- Sn3GeS8, 2D slab, uniaxially strained by +3% along a shortest lattice vector: PBEsol+D3(BJ) electron affinity 5.6 eV
- SnSe2, 2D slab: GGA-PBE electron affinity 5.1 eV
- GeCrTe3, 2D slab, biaxial in-plane strain ε = +0.8%: GGA-PBEsol electron affinity 4.7 eV
- ZnCdI4, 2D slab: HSE06 hybrid DFT electron affinity 3.6 eV
- AsI3, 2D slab, biaxial in-plane strain ε = +2%: r2SCAN meta-GGA electron affinity 4.1 eV
- GeS2, sheet, -0.8% biaxial strain in its plane: HSE06 hybrid DFT electron affinity 3.8 eV
- WSeTe, 2D slab: DFT-LDA (remark: doubtful) electron affinity 4.1 eV
- GaS, 2D slab, at the lattice parameters of GaSe: HSE06@PBE electron affinity 4.1 eV
- PtHf4S8TeSe, 2D slab, biaxial in-plane strain ε = +0.75%: HSE06@PBE (remark: doubtful: the k-points may have missed a band edge, or a crossing of bands) electron affinity 4.7 eV
- MoSe2, sheet, on the lattice of MoS2: revPBE electron affinity 3.7 eV
- SnGeO4, 2D slab, uniaxially strained by +0.8% along a shortest lattice vector: GGA-PBE electron affinity 5.7 eV
- Na2H6SnS6, 2D slab: PBE+D3(BJ) electron affinity 2.8 eV
- W2MoS3Se3, 2D slab: rVV10 (remark: doubtful) electron affinity 4.2 eV
- MgCdBr4, sheet: GGA-PBE electron affinity 3.5 eV
- MoWS4, 2D slab: SCAN electron affinity 4.0 eV
- InS, 2D slab, uniaxial strain of -0.8% in the sheet plane, transverse to the shortest primitive vector: HSE06 hybrid DFT electron affinity 4.3 eV